First-principles data

When an In atom (bonded to 4 O and 1 H; to 5 O without the defect; 1.86 Å from the defect) at interstitial H (charge -1; as H on metal; nearest metals In at 1.8 Å, In at 1.9 Å, In at 2.8 Å, In at 2.9 Å and In at 3.5 Å) in amorphous In2O3 is calculated with HSE06 on r2SCAN geometries (remark: such values missed their lab check, which had only other elements; a learned potential made the glass; usually not the lowest form at this charge), the C_Q(¹¹⁵In) is -213 MHz.

When a pseudomorphic Cu film on Ni(100) (3 monolayers) is calculated with r2SCAN+rVV10, the work function is 4.69 eV, the shortest interfacial bond length to substrate Ni is 2.50 angstrom, the net Bader charge per atom of the first layer is 0.01 e, the layer-resolved Hirshfeld spin moment per atom of the top layer, absolute value is 0.00 Bohr magnetons and the d-band centre of the outermost atomic layer, referenced to the Fermi energy is -2.56 eV.

When an O atom (bonded to 1 In and 3 Zn; 3.80 Å from the defect) at interstitial H (charge +1; as a hydroxyl; nearest metals Zn at 2.3 Å, Zn at 2.4 Å, Zn at 2.4 Å, Zn at 2.5 Å and Zn at 2.9 Å) in amorphous In-Zn oxide (In:Zn = 1:5) is calculated with DFT-r2SCAN (remark: not checked against measurements; a learned potential made the glass; includes a lasting rearrangement of the glass; without the cell's charged background, about 0.2 eV higher per unit of positive charge; with the core hole its sign may differ), the initial-state O 1s binding energy relative to the average for oxygen in the defect-free film is -0.15 eV and the initial-state O 1s core-level binding energy shift relative to the same atom in the defect-free structure is -0.13 eV.

We ran HSE06 ΔSCF on r2SCAN+rVV10 geometries on a C atom (in C2H6N; bonded to 3 H and N; 2.1 Å above the adsorbate-free surface's top heavy atom) of reacted Sn(NMe2)4 (split into C6H18N3Sn (on Si) and C2H6N (on Si)) on clean Si(100)-p(2×2) with buckled dimers (coverage 0.85 per nm²) (remark: its lab check passed, but had no case like this; other products may be lower) and found that its C 1s binding energy (referenced to the vacuum level of the adsorbate-free surface, calibrated to one measured line) is 291.01 eV.

We ran DFT-r2SCAN on an O atom (bonded to 1 Ga and 2 Zn; 3.65 Å from the defect) at interstitial H (charge +1; as a hydroxyl; nearest metals In at 2.6 Å, Zn at 2.7 Å, In at 2.8 Å, Ga at 3.0 Å and In at 3.1 Å) in InGaZnO₄ in a low-density amorphous state at 5.53 g/cm³ (remark: not checked against measurements; a learned potential made the glass; without the cell's charged background, about 0.2 eV higher per unit of positive charge; with the core hole its sign may differ) and found that its initial-state O 1s binding energy relative to the average for oxygen in the defect-free film is -0.11 eV and its initial-state O 1s core-level binding energy shift relative to the same atom in the defect-free structure is 0.00 eV.

We ran optB88-vdW//rev-vdW-DF2 on the bond-breaking step that turns adsorbed AlH(CH₃)₂ into adsorbed Al(CH₃)₂ plus hydrogen adatom on Al/Sc-terminated Al₃Sc(111) (remark: the same calculation in rev-vdW-DF2 missed its lab check) and found that its intrinsic activation energy of the surface step, from the adsorbed reactant is 0.01 eV and its Ea,app (from the gas-phase reactant) is -1.59 eV.

We ran DFT-r2SCAN on Si migration by the interstitial mechanism in HfN (space group Fm-3m) and found that its net atomic charge of Si from Bader analysis, lowest-energy state is -0.70 e, its Si magnetic moment in the lowest-energy configuration is 0.0 Bohr magnetons, its defect relaxation volume in the ground state is 22.7 Å^3 and its minimum Si-N distance in the ground state is 1.71 angstrom.

We ran ωB97X-D3(BJ) on gaseous TaClBr3⁻ (triplet, anion of: tribromochlorotantalum) and found that its distance between Ta and Cl is 2.362 angstrom, its r(Ta-Br) (center to ligand) is 2.511 angstrom, its Br–Ta–Br valence angle is 109 degrees and its angle Br-Ta-Cl is 110 degrees.